DFT results

Formula	Case	Theory	Remark	Valence band offset (boron phosphide's edge minus the polar layer's) [eV]	Valence band edge of boron phosphide relative to the vacuum below the polar layer [eV]	Conduction band offset (boron phosphide's edge minus the polar layer's) [eV]	Conduction band edge of boron phosphide relative to the vacuum below the polar layer [eV]
monolayer boron phosphide on a polar monolayer of α-In2Se3-type Ga2S3	2×2 on √3×√3 cells, rotated by 30°, the polar layer strained to fit, the polar layer's dipole towards boron phosphide, which lies on its fourfold side	rev-vdW-DF2	not checked against measurements	0.374	-6.717	-0.147	-5.808